## TiCu$_3$Zn in Cmcm, No. 63
r2SCAN results
enthalpy of formation: -0.13 eV atom⁻¹